Simulation summary

interstitial metal atom, Ru, in organosilicate low-k dielectric (SiCOH) with [CH3]/[Si] = 2/3, q = +1, E<sub>F</sub> = E<sub>g</sub>/2 above the VBM, average of the lowest-energy sites of all cells
functional: DD-PBE0 on r2SCAN geometries
remark: not checked against measurements; the glass is a bond-switching model
insertion energy relative to an isolated Ru atom: -1.62 eV